First-principles data

Within DFT (r2SCAN), Ag₆MgPd₂ [C2/m] is found to have a shortest interatomic contact of 2.800 Å.
The (001) surface of Pd₄Sb₂Y [P4₂/mnm] (film 8.6 angstroms in thickness) was studied in DFT (r2SCAN), where its work function φ equals 4.54 eV.
Within mTASK, a P dopant on a Se site (P_Se) (site 3 of 7) in ordered ZrPtS₀.₅Se₃.₅ [P3m1] (on 1 of 21 sublattice sites) is found to have a density of states N(E) averaged over approximately E_F ± 0.4 eV of 0.119 states/eV per atom.
Within DFT (PBEsol), a Mn dopant on a Nb site (Mn_Nb) in Al₂CNb₃ [P4₁32] (on 1 of 12 sublattice sites) is found to have a total magnetic moment per cell of 2.059 Bohr magnetons and a maximum spin magnetic moment on a single atom of 2.204 Bohr magnetons.
A Hf dopant on a Mg site (Hf_Mg) in magnesium metasilicate post-perovskite [Cmcm] (on 1 of 12 sublattice sites) was studied in DFT (r2SCAN) (remark: doubtful: two programs disagree under PBEsol), where its substitution energy equals 4.13 eV.
Cu17In2 [R-3m] was studied in DFT (PBEsol), where its density of states N(E) averaged over approximately E_F ± 0.4 eV equals 0.350 states/eV per atom.
The (112̄0) surface of CuPt₃ [R3̄m] (film 6.8 angstroms in thickness) was studied in hybrid DFT (HSE06), where its computed E_gap equals 0.00 eV.
The (010) surface of Ti3In2Se6 [C2/m] (10.6 Å film) was studied in GAM, where its computed E_gap equals 0.00 eV.
A neutral Pb antisite on the Sn site (Pb_Sn) (next to 6 S) in Pb₃S₃SeSn [Cm] (48-site supercell) was studied in hybrid DFT (HSE06), where its computed widest gap in the density of states around E_F equals 0.362 eV and its computed HOMO-LUMO gap equals 0.362 eV.
A neutral Al vacancy defect (Vac_Al) (site 2 of 2) in Al₃Pt₁₂Ta [P4/mmm] (supercell size: 32 atoms, reference: pure elements) was studied in TM (remark: doubtful: it includes the strain energy of another functional's geometry), where its energy of formation equals 3.87 eV.
The (110) surface of BaZn [Pm-3m] (22.6 Å film) was studied in DFT (r2SCAN), where its density of states N(E) averaged over approximately E_F ± 0.2 eV equals 0.864 states/eV per atom.
A neutral Si antisite on the Ga site (Si_Ga) (4-fold site) in BaGa₃Si [I4mm] (supercell size: 45 atoms, reference: pure elements) was studied in DFT (PBEsol), where its energy of formation equals 0.52 eV.
The (001) surface of CuPt₂ [I4/mmm] (film 5.6 angstroms in thickness) was studied in DFT (r2SCAN), where its work function φ equals 5.77 eV.
Within PET-OMat-S+D3(BJ) (machine-learned potential), Al2AsSb [P3m1] is found to have a cell volume per atom of 25.9 Å³ per atom.
A two-dimensional (2D) nanosheet of yttrium tribromide [R3̄] (1 layer thick) was studied in r²SCAN+D3(BJ), where its energy of cleavage equals 0.16 J/m².
A C dopant on an As site (C_As) in AsBaO₅Pd [C2/c] (on 1 of 4 sublattice sites) was studied in DFT (PBEsol) (remark: doubtful: the moment doesn't fit the electron count, so bands are partly filled on this k-mesh), where its total magnetic moment per cell equals 1.667 Bohr magnetons and its maximum spin magnetic moment on a single atom equals 0.350 Bohr magnetons.
A Ta dopant on a Zr site (Ta_Zr) in Fe₂InZr₂ [P4/mbm] (on 1 of 12 sublattice sites) was studied in r²SCAN+rVV10, where its density of states N(E) averaged over approximately E_F ± 0.4 eV equals 0.700 states/eV per atom, its spin polarization near E_F equals -8.70 %, its total magnetic moment per cell equals 20.35 Bohr magnetons and its maximum spin magnetic moment on a single atom equals 2.330 Bohr magnetons.
A neutral Zr interstitial in Na2MnZrSe4 [P2/m] (32-atom cell, from the pure elements) was studied in DFT (r2SCAN) (remark: not the ground state), where its energy of formation equals -0.09 eV.
The (100) surface of AgNiZn₄ [C2/m] (film 8.6 angstroms in thickness) was studied in r²SCAN+rVV10, where its work function φ equals 3.76 eV.
Within DFT (PBEsol), Ag₃Cd₂CuSe₈Sn₂ [C2] is found to have a computed E_gap of 0.00 eV.
A neutral La vacancy defect (Vac_La) in La₄PdRh [P4/mcc] (24-site supercell) was studied in DFT (r2SCAN), where its density of states N(E) averaged over approximately E_F ± 0.4 eV equals 1.032 states/eV per atom.
Within hybrid DFT (HSE06), Br substituting for F (site 1 of 2) in AgTaF6 [P42/mcm] (1 in 24) is found to have a computed widest gap in the density of states around E_F of 4.457 eV and a computed HOMO-LUMO gap of 4.457 eV.
Within DFT (LDA), CuMoNi [P6̄m2] is found to have a density of states N(E) averaged over approximately E_F ± 0.4 eV of 0.475 states/eV per atom.
Within DFT (LDA), the (110) surface of AgCd [Pm-3m] (9.4 Å film) is found to have a surface energy γ of 0.98 J/m².
Within TM, the neutral S self-interstitial (Sᵢ) in Cd₆SSe₂Te₃ [P4̄m2] (supercell size: 24 atoms, reference: pure elements) (remark: doubtful: it includes the strain energy of another functional's geometry) is found to have an energy of formation of 0.71 eV.
The (110) surface of C₃N₂Ti₈ [C2/m] (film 10.2 angstroms in thickness) was studied in hybrid DFT (HSE06), where its work function φ equals 3.20 eV.
Within HSE12s, the (110) surface of GeHfRu₂ [Fm3̄m] (film 6.6 angstroms in thickness) (remark: doubtful: it includes the strain energy of another functional's geometry) is found to have a surface energy γ of 2.55 J/m².
The (100) surface of ordered Sn₀.₅Ge₀.₅S₀.₅Se₀.₅ [Pmmn] (film 9.9 angstroms in thickness) was studied in SG4 (remark: doubtful: it includes the strain energy of another functional's geometry), where its surface energy γ equals 0.46 J/m².
Within r²SCAN+SOC, the (0001) surface of Ru5Ni2 [R-3m] (14.8 Å film) is found to have a density of states N(E) averaged over approximately E_F ± 0.2 eV of 1.316 states/eV per atom.
Within DFT (r2SCAN), the (110) surface of CuLaRuY [F4̄3m] (film 9.8 angstroms in thickness) is found to have a work function φ of 2.89 eV.
Within PET-OMat-S (machine-learned potential), ordered Zr₀.₆Ti₀.₄N [I4/mmm] is found to have a cell volume per atom of 11.3 Å³ per atom.
As₂AuHf₆ [P6̄2m] was studied in MACE-MPA-0 (machine-learned potential), where its Hill-averaged shear modulus G_H equals 54.45 GPa, its modulus of elasticity (Hill average) equals 145.3 GPa, its stiffness matrix element C11 equals 208.1 GPa, its stiffness matrix element C12 equals 125.1 GPa, its stiffness matrix element C13 equals 115.3 GPa and its stiffness matrix element C33 equals 188.7 GPa.